- Y$_{3}$ScSi$_{6}$Ge$_{6}$ (space group Cm): r2SCAN+SOC (remark: doubtful: it includes the strain energy of another functional's geometry) ΔE$_{f}$ -0.39 eV per atom
- CoAl3 (space group P-3m1): SevenNet-l3i5 (machine-learned potential) ΔE$_{f}$ -0.19 eV per atom; vs experimental value: CoAl3 (phase not stated): formation enthalpy = -0.395 eV/atom (298 K)
- TaMo3Ge4Si4 (space group Pm): r2SCAN meta-GGA ΔE$_{f}$ -0.27 eV per atom
- Ra$_{2}$SrCd$_{6}$As$_{6}$ (space group P$\bar{3}$1m): r2SCAN meta-GGA ΔE$_{f}$ -0.74 eV per atom
- AlNbC$_{2}$ (space group R$\bar{3}$m): DFT (PBEsol) ΔE$_{f}$ -0.09 eV per atom
- NaScAsPO7 (space group P1): HSE06 hybrid DFT ΔE$_{f}$ -2.43 eV per atom
- CrZrTaC$_{3}$ (space group Imm2): WC (remark: doubtful: it includes the strain energy of another functional's geometry) ΔE$_{f}$ -0.47 eV per atom
- Co$_{5}$RuGe$_{2}$Si (space group Amm2): PET-OMat-S (machine-learned potential) ΔE$_{f}$ -0.17 eV per atom
- CrSb$_{3}$Se$_{4}$S$_{4}$ (space group C2/m): rev-vdW-DF2 ΔE$_{f}$ -0.32 eV per atom
- Cu3VSTe3 (space group R3m): DFT (PBEsol) ΔE$_{f}$ -0.31 eV per atom
- Tl$_{3}$AgH$_{4}$ (space group Imm2): r2SCAN meta-GGA ΔE$_{f}$ 0.28 eV per atom
- Sc$_{3}$Ru$_{2}$Ir (space group P4/mmm): r2SCAN-L (remark: doubtful: it includes the strain energy of another functional's geometry) ΔE$_{f}$ -0.76 eV per atom
- HfPdCuSi2 (space group I-4m2): PET-OMat-S (machine-learned potential) ΔE$_{f}$ -0.58 eV per atom
- Cr2GaC (space group R-3m): SevenNet-0 (machine-learned potential) ΔE$_{f}$ -0.25 eV per atom
- TiNbSi (space group Ima2): HSE06 hybrid DFT (remark: doubtful: it includes the strain energy of another functional's geometry) ΔE$_{f}$ -0.75 eV per atom
- Zr3NbN4 (space group R-3m): r2SCAN+rVV10 ΔE$_{f}$ -1.82 eV per atom
- V4Se3S5 (space group Cm): HSE06+D3(BJ) (remark: doubtful: it includes the strain energy of another functional's geometry) ΔE$_{f}$ -0.99 eV per atom
- Cu2Zn3 (space group Fdd2): HSE06 hybrid DFT (remark: doubtful: it includes the strain energy of another functional's geometry) ΔE$_{f}$ -0.06 eV per atom; vs experimental value: Cu2Zn3 (phase not stated): formation enthalpy = -16 kcal/mol, or -0.139 eV/atom (298 K)
- IrCo (space group R$\bar{3}$m): HSE06 hybrid DFT (remark: doubtful: it includes the strain energy of another functional's geometry) ΔE$_{f}$ 0.02 eV per atom
- L12 Pt$_{3}$Ag: PET-OMat-S (machine-learned potential) ΔE$_{f}$ 0.02 eV per atom
- Zn2Sn2BiAsSb2 (space group P1): SG4 ΔE$_{f}$ 0.03 eV per atom
- MgCd$_{3}$SSe$_{3}$ (space group Cm): r2SCAN meta-GGA ΔE$_{f}$ -0.96 eV per atom
- W$_{4}$S$_{6}$TeSe (space group Pm): r2SCAN meta-GGA (remark: doubtful: it includes the strain energy of another functional's geometry) ΔE$_{f}$ -0.74 eV per atom
- Mn$_{2}$Rh$_{6}$B (space group Fm$\bar{3}$m): r2SCAN+rVV10 (remark: doubtful: it includes the strain energy of another functional's geometry) ΔE$_{f}$ -0.31 eV per atom
- Cu$_{2}$InSn (space group Pmmn): DFT-LDA (remark: doubtful: it includes the strain energy of another functional's geometry) ΔE$_{f}$ 0.05 eV per atom
- Ga$_{5}$AlP$_{4}$As$_{2}$ (space group Pm): r2SCAN+rVV10 ΔE$_{f}$ -0.51 eV per atom
- Pb$_{5}$Sn$_{3}$SeTe$_{7}$ (space group R3m): TPSS (remark: doubtful: it includes the strain energy of another functional's geometry) ΔE$_{f}$ -0.40 eV per atom
- Hf$_{2}$ZrCo (space group Cmc2$_{1}$): HSE06 hybrid DFT ΔE$_{f}$ -0.04 eV per atom
- CaMg2Tl4Al2 (space group C2/m): r2SCAN meta-GGA ΔE$_{f}$ -0.01 eV per atom
- Ta$_{2}$AgF$_{12}$ (space group P$\bar{1}$), 2D form, 1L: PET-MAD-S 1.6 (machine-learned potential) (remark: doubtful: it includes the strain energy of another functional's geometry) ΔE$_{f}$ -3.03 eV per atom
- GdCoB2 (space group Cc): DFT (PBEsol) ΔE$_{f}$ -0.32 eV per atom
- Cs$_{2}$Sr$_{4}$BiSbO$_{10}$ (space group C2/m): DFT (PBEsol) ΔE$_{f}$ -2.15 eV per atom